TASK on r2SCAN geometries predicts that heavily arsenic-doped SnO2 (P42/mnm) with 2.08% tin-site substitution (5.7×10²⁰ cm⁻³) (regularly spaced neutral dopants, constrained to the pristine r2SCAN cell, no SO coupling) (remark: not checked against measurements) has a shift on doping of the lowest level into which the conduction band edge splits of -0.215 eV, a spectral weight of the lowest level into which the conduction band edge splits of 91 %, a shift on doping of the second-lowest level into which the conduction band edge splits of 1.518 eV and a spectral weight of the second-lowest level into which the conduction band edge splits of 7 %.
PBEsol ΔSCF on r2SCAN+rVV10 geometries gives a B atom (bonded to 3 Cl, and to O of the surface) of intact adsorbed BCl3 on OH/H-terminated Si0.5Ge0.5(100) (OH on Si and H on Ge of each dimer, alternating sides along the row) (areal coverage of 0.82 per square nanometer) (remark: its lab check passed, but had no case like this; one random arrangement of the alloy) a core-level B 1s binding energy (from the vacuum level of the adsorbate-free surface, calibrated to one measured line) of 197.83 eV.
harmonic transition-state theory on RPBE//rev-vdW-DF2 gives the reaction Ru(CH3)Cp(CO)2* → Ru(CH2)Cp(CO)2* + H* on Ru(0001) precovered with 6.3 CH3 per nm² (periodic surface cell of 1.59 square nanometres) (remark: the barrier may be too high, as the path starts above the reactants' lowest state; the layer rearranges into a higher form than its reference, and a lower one may exist; the search may have missed a lower arrangement of the layer; any barrier to entering the layer is left out; may be too fast, as any rise to the separated fragments isn't counted) a log10 of the reaction probability per collision from the gas (300 °C, if the layer doesn't block it) of -26.6.
HSE06 predicts that interstitial O near the a-ZrO2/a-SiO2 interface (on the amorphous ZrO2 side of interface 1 at 0.4 Å, 1 O + 1 Zr neighbours in the +2 state and 1 Si + 1 Zr in the -2 state) (remark: one site in one model) has a net spin moment (charge state -1) of 1 μB, a length of the O atom's shortest bond, to Si (charge state -1) of 1.583 Å, an intrinsic atomic orbital (IAO) charge of the O atom (charge state -1) of -0.87 e and a largest Hirshfeld spin of one atom, on O (charge state -1) of 0.59 μB.
r²SCAN predicts that Hf0.5Zr0.5O2 (polar orthorhombic Pca2₁) doped with Mg on 6.25% of the cation sublattice and charge-balanced by vacancies on 3.12% of O sites (biaxially strained (+2%) (001) film, single Hf15Zr15Mg2O62 SQS, coherent polarization reversal, O-crossing path through Pbcm (cation planes traversed)) (remark: the same calculation in r2SCAN+rVV10 missed its lab check; real films switch at far lower fields) has an intrinsic coercive field from the path's steepest slope (forward) of 28.2 MV/cm and an intrinsic coercive field from the path's steepest slope (backward) of 13.4 MV/cm.
rev-vdW-DF2 predicts that Ru(tmm)(CO)2 adsorbed on Al/Ru-terminated RuAl(110) (tmm: trimethylenemethane) (remark: this method missed its lab check) has a formation energy (against Ru(s), CH4(g), H2O(g) and H2(g)) of 5.34 eV.
transition-state theory on RPBE with r2SCAN+rVV10's prefactor gives Hf/Cu(100), single adatom at a close-packed step (remark: the same calculation in r2SCAN+rVV10 missed its lab check on barriers; the adatom is metastable, as it's lower once it enters or rearranges the surface) a rate per path of hopping along the step's foot (25 °C) of 5.7e+06 s⁻¹, a rate per path of hopping along the step's foot (100 °C) of 7.3e+07 s⁻¹, a rate per path of hopping along the step's foot (250 °C) of 1.4e+09 s⁻¹ and a rate per path of hopping along the step's foot (400 °C) of 6.8e+09 s⁻¹.
r2SCAN+rVV10 on r2SCAN geometries predicts that (111) cleavage through a layer of interstitial He in cubic iridium (Ir) (Fm-3m, cubic) (helium sheet concentration 3.91/nm², equivalent to 1 in every 4 primitive planar cells, neutral supercell, split at an interlayer distance of 2.22 Å) (remark: not checked against measurements) has a change in the relaxed work of separation per He atom (its segregation energy from the crystal to the new surface, negative if it embrittles) of -6.61 eV, a relative change in the relaxed work of separation (from the pure crystal's) of -70.1 % and a relaxed work of separation (both faces together) of 1.761 J/m².
optB88-vdW//rev-vdW-DF2 predicts that the reaction cyclo[C(CO)CHCHCHCH]* → cyclo[CCHCHCHCH]* + CO* on Rh(100) (remark: not checked against measurements) has a reaction energy (each species adsorbed separately) of -0.14 eV.
HSE06 ΔSCF on r2SCAN+rVV10 geometries predicts that an N atom (bonded to 2 C and Zr, and to Zn of the surface) of intact adsorbed ZrCp(NMe2)3 on clean a-InGaZnO4 slab (areal coverage of 0.86 per square nanometer) (remark: not checked against measurements; one small patch, and a learned potential made the glass; at best metastable, as a reacted form is lower) has a core-level N 1s binding-energy shift (relative to N bonded to 2 C and Zr in gaseous ZrCp(NMe2)3, a mean over 3 such atoms) of 1.49 eV.
LAK on r2SCAN geometries gives InAs (F-43m) with Hg on 1.56% of the In sites (2.8×10²⁰ cm⁻³) (periodic array of neutral dopants, at the undoped r2SCAN+rVV10 lattice, no spin-orbit coupling) (remark: the same calculation in HSE06 missed its lab check) a rise of the absorption edge (undoped host with as many holes in rigid bands) of 0.239 eV, an optical effective mass (undoped host with as many holes in rigid bands) of 0.482 m_e and a unscreened plasma energy (undoped host with as many holes in rigid bands) of 0.891 eV.
ωB97M-V/SMD//B3LYP-D4 predicts that Ge–Ge bond rupture on OH⁻ attack in aqueous medium (germanium represented by the cluster Ge(GeH3)(OH)F–GeH3) (microsolvated by 3 extra waters, 1 mol/L etchant, associative route) (remark: this method missed its lab check) has an electronic energy of the reactant complex relative to the separated reactants of -61.5 kJ/mol, an electronic energy of the first transition state relative to the separated reactants (Ge-O forms and H transfer) of -40.2 kJ/mol, an electronic energy of the first intermediate relative to the separated reactants (adduct) of -86.8 kJ/mol, an electronic energy of the second transition state relative to the separated reactants (Ge-Ge breaks) of -23.3 kJ/mol, an electronic energy of the second intermediate relative to the separated reactants (with the bond broken and a new group on the center) of -23.3 kJ/mol and an electronic energy of the third transition state relative to the separated reactants (H transfer) of 11.3 kJ/mol.
LAK on r2SCAN geometries predicts that an O atom (bonded to 1 Ga and 2 Zn at 1.77 to 1.88 Å) in amorphous In-Ga-Zn-O (In:Ga:Zn = 2:3:1) (defect-free, melt-quenched sample 7) (remark: such values missed their lab check; a learned potential made the glass) has a quadrupole coupling C_Q of ¹⁷O of 3.83 MHz.
r²SCAN gives cubic magnesium aluminate (MgAl2O4) (Fd-3m, cubic) (spinel-type structure, shear on the (111) plane in the [11-2] direction, remaining stresses relaxed to zero) (remark: past the first instability in r2SCAN) a volume change (at 52.5% shear strain) of -0.9 %.
LAK on r2SCAN geometries gives an O atom (neighbours Ga at 1.83 Å (which has 4 O), In at 2.10 Å (2 O), In at 2.12 Å (6 O); 3.21 Å from the defect) at an O vacancy holding one H (charge 0; as H on metal; the missing O was bonded to 1 In, 1 Ga and 1 Zn; nearest metals Ga at 1.7 Å, Zn at 1.9 Å, In at 2.5 Å, In at 3.7 Å and In at 3.9 Å) in amorphous In-Ga-Zn-O (In:Ga:Zn = 2:1:1) (remark: a learned potential made the glass; it may ionize in a larger cell; this form is never the stable one in HSE06) a net s spin on the atom (in its PAW sphere) of 0.006 electrons and a net p spin on the atom (in its PAW sphere) of 0.041 electrons.
r²SCAN gives the B_i defect in cubic niobium carbide (NbC) (Fm-3m, cubic) (ground-state configuration, B adjacent to 3 C and 1 Nb, for B2H6 reacting to give dissolved B and free H2) (remark: not checked against measurements; the defect's cell may have distorted, which slightly raises its energy) a solution energy (without zero-point energy) of 3.39 eV and a solution energy (with zero-point energy) of 3.07 eV.
transition-state theory with Eckart tunneling on PBE0-D3(BJ)//ωB97X-D3(BJ) predicts that the gas-phase silylation VCl4 + SiHCl3 → V(SiCl3)Cl3 + HCl (remark: not checked against measurements; spin-contaminated) has a log10 of the rate constant in cm³ molecule⁻¹ s⁻¹ (100 °C, high-pressure limit) of -36.3, a log10 of the rate constant in cm³ molecule⁻¹ s⁻¹ (200 °C, high-pressure limit) of -31.6, a log10 of the rate constant in cm³ molecule⁻¹ s⁻¹ (300 °C, high-pressure limit) of -28.5 and a log10 of the rate constant in cm³ molecule⁻¹ s⁻¹ (400 °C, high-pressure limit) of -26.3.
HISS predicts that near-interfacial nitrogen vacancy in the HfO2/GaN(0001) system (1.5 Å into the GaN from interface 1, the Ga face, (0001), of GaN against HfO2, total charge +2, reaction: H in the N vacancy → the vacancy + H on a nearby anion) (remark: one path at one site in one model; an end point may not be fully relaxed; the path dips below its start; the reactants have a lower arrangement; not checked against measurements) has a forward barrier of 2.26 eV.
r2SCAN+rVV10 predicts that a restructured amorphous SiO2 surface bearing OH groups following uptake of 5.5 HF per nm² (in-plane supercell area: 1.45 nm2) (remark: a rebuilt layer, which a real surface needn't reach; one patch of a glass that a learned potential made) has a mean Bader charge before the modification (lifted surface O bonded to 3 H of the added atoms) of -1.68 e and a mean Bader charge after the modification (lifted surface O bonded to 3 H of the added atoms) of -1.25 e.
binary-encounter-Bethe (BEB) theory on G0W0 levels//ωB97X-D3(BJ) gives gaseous C2H5Cl (name: chloroethane) (remark: not checked against measurements) an electron-impact ionization rate coefficient (Maxwellian electrons, kT = 2 eV) of 1.5e-16 m³/s, an electron-impact ionization rate coefficient (Maxwellian electrons, kT = 3 eV) of 1.5e-15 m³/s, an electron-impact ionization rate coefficient (Maxwellian electrons, kT = 5 eV) of 1.1e-14 m³/s and an electron-impact ionization rate coefficient (Maxwellian electrons, kT = 10 eV) of 6.3e-14 m³/s.
PBEsol on HSE06 geometries gives the Mg_Hf-N_O complex in HZO (HfZrO4) (Pc, monoclinic) (polar orthorhombic phase, Hf and Zr in alternate (001) planes, charge +2, spin 1/2, on the O site with 2 Hf and 1 Zr at a mean 2.11 Å, about C1 symmetry, nucleus: N with 2 O at 1.34 to 1.36 Å, 1 Mg at 2.30 Å and 1 Hf at 2.31 Å, part of the defect and with the most spin) an isotropic ¹⁴N hyperfine coupling a of 19.2 MHz, an axial ¹⁴N hyperfine coupling b (A∥ = a + 2b) of 31.8 MHz, a quadrupole coupling eQVzz/h of ¹⁴N of 4.57 MHz and a net spin on the atom (in its Voronoi cell) of 0.530 electrons.
r²SCAN predicts that a Zn atom (bonded to 4 O; 3.47 Å from the defect) at interstitial H (charge +1; as a hydroxyl; nearest metals Ga at 2.4 Å, Zn at 2.4 Å, Zn at 2.7 Å, In at 3.0 Å and In at 3.2 Å) in amorphous In-Ga-Zn oxide (In:Ga:Zn = 3:1:1) (remark: not checked against measurements; a learned potential made the glass; without the cell's charged background, about 0.2 eV higher per unit of positive charge; with the core hole its sign may differ) has an initial-state Zn 1s binding-energy shift (relative to its element's mean in the defect-free film) of -0.45 eV and an initial-state Zn 1s binding-energy shift (relative to the same atom without the defect) of 0.04 eV.
HSE06 predicts that F on O's site next to F on O's site in HfO2 (Pca21) (charge +1, spin 1/2, on the O site with 3 Hf at a mean 2.10 Å and the O site with 3 Hf at a mean 2.10 Å, about C1 symmetry, nucleus: O with 4 Hf at 2.12 to 2.22 Å, 2.12 Å from the atom with the most spin) (remark: this charge is never the stable one; the electron may be partly the host's own) has a net p spin on the atom (in its PAW sphere) of 0.027 electrons.
DD-r2SCAN predicts that the Be_Ga-Be_i complex in wurtzite gallium nitride (lowest-energy structure taken separately for each charge) (remark: not checked against measurements) has a lowest principal value of the elastic dipole (positive if it expands the crystal) (charge +1, Fermi level at the valence band top) of -6.0 eV, a middle principal value of the elastic dipole (positive if it expands the crystal) (charge +1, Fermi level at the valence band top) of -3.3 eV and a highest principal value of the elastic dipole (positive if it expands the crystal) (charge +1, Fermi level at the valence band top) of 3.2 eV.
r²SCAN gives an In atom (neighbours O at 2.06, 2.12, 2.14 and 2.37 Å; nearest metal Zn at 2.80 Å; 1.93 Å from the defect) with the most spin in its sphere at an O vacancy with one H 3.1 Å away (charge 0; as H on metal; the missing O was bonded to 2 Ga and 1 Zn; the metals nearest to the vacant site are In at 1.9 Å, Zn at 2.2 Å, Ga at 2.7 Å, In at 3.0 Å and Ga at 3.1 Å) in amorphous In-Ga-Zn oxide (In:Ga:Zn = 1:1:2) (remark: not checked against measurements; a learned potential made the glass; it may ionize in a larger cell; this method's Ga and In couplings were 30 to 70% too small in two measured radicals; the isotropic part lacks core polarization; this form is never the stable one in HSE06) an isotropic ¹¹⁵In hyperfine coupling of 4017 MHz, a principal ¹¹⁵In hyperfine value (smallest in size) of 3939 MHz, a principal ¹¹⁵In hyperfine value (middle in size) of 3945 MHz and a principal ¹¹⁵In hyperfine value (largest in size) of 4168 MHz.
r2SCAN+rVV10//rev-vdW-DF2 gives the Si2H6* + Br* → SiH3SiH2* + HBr* step on Si-terminated Mo3Si(110) bearing a Br precoverage of 7.4 atoms per nm² (periodic surface cell of 1.35 square nanometres) (remark: the same calculation in rev-vdW-DF2 missed its lab check on clean surfaces' barriers; the layer rearranges into a higher form than its reference, and a lower one may exist; the barrier may be too low, as DFT didn't follow the whole path; it binds differently on the clean surface) an energy of the transition state less that on the clean surface, both relative to the gas of 3.04 eV.
binary-encounter-Bethe (BEB) theory on G0W0 levels//ωB97X-D3(BJ) gives gaseous GaCl2(dmp) (name: dichloro(3-dimethylaminopropyl)gallium) (remark: not checked against measurements) an electron energy at the peak of the ionization cross section of 73 eV.
PBEsol on rescaled r2SCAN geometries gives a self-supporting film (orientation (100), thickness 0.49 nm) of orthorhombic dinickel silicide (Ni2Si) (Pnma, orthorhombic) (12 atomic planes, both surfaces truncated at the Ni plane 0.63 Å above the next Ni plane, current in the [001] direction at 300 K) (remark: not checked against measurements) a ballistic conductance per width of 4.74 G₀/nm, a ballistic conductance per cross-sectional area of 0.746 ×10¹⁵ S/m², a ratio to the bulk's ballistic conductance per area of 1.22 and a ratio to the bulk's conductivity (at the same constant relaxation time) of 0.883.
RPBE predicts that Mo diffusion along the coincidence interface of Ru(0001) with Ta-terminated WC-type TaN(0001) (16:13 lattice match, 13.9° rotation, strains of 2.2% and 2.2% in TaN) (remark: the same calculation in r2SCAN missed its lab check; an idealized interface; metastable, as the host can rebuild around the defect) has a migration barrier of the pair of substitutional Mo and a vacancy on Ru sites (along [2-1-10]) of 2.59 eV and a migration barrier of the pair of substitutional Mo and a vacancy on Ru sites (along [01-10]) of 2.59 eV.
RPBE on rescaled r2SCAN geometries gives a self-supporting film (orientation (010), thickness 2.43 nm) of orthorhombic hafnium disilicide (HfSi2) (Cmcm, orthorhombic) (16 atomic planes, Si termination top and bottom, bulk-truncated d12(Si–Hf) = 2.10 Å, 300 K, I ∥ [001]) (remark: not checked against measurements) a ballistic conductance per width (Fermi level shifted by -0.2 eV) of 16.0 G₀/nm, a ballistic conductance per width (Fermi level shifted by -0.1 eV) of 15.5 G₀/nm, a ballistic conductance per width (Fermi level shifted by +0.1 eV) of 13.6 G₀/nm and a ballistic conductance per width (Fermi level shifted by +0.2 eV) of 14.3 G₀/nm.
r²SCAN predicts that the As_B-H_i complex in zincblende boron arsenide (charge 0, C3v symmetry, atom: the defect's H, with 1 As as neighbours) has a single-atom (Einstein) wavenumber (stiffest axis, with all other atoms held) of 1856 cm-1, a single-atom (Einstein) wavenumber (middle axis, with all other atoms held) of 1008 cm-1 and a single-atom (Einstein) wavenumber (softest axis, with all other atoms held) of 1007 cm-1.
r2SCAN ΔSCF predicts that a Ga atom (with a share of the trapped electrons; neighbours O at 1.83, 1.88 and 1.93 Å; nearest metal Ga at 2.45 Å; 1.48 Å from the defect) at an O vacancy with one H 2.1 Å away (charge -1; as H on metal; the missing O was bonded to 3 Ga; the metals nearest to the vacant site are Ga at 1.5 Å, Ga at 1.6 Å, Ga at 2.1 Å, Ga at 3.2 Å and Zn at 3.3 Å) in amorphous Ga-Zn oxide (Ga:Zn = 5:1) (remark: not checked against measurements; a learned potential made the glass; metals trap two of the electrons; without the cell's charged background, about 0.2 eV higher per unit of positive charge) has a core-level Ga 2p binding-energy shift (relative to its element's mean in the defect-free film) of -0.50 eV.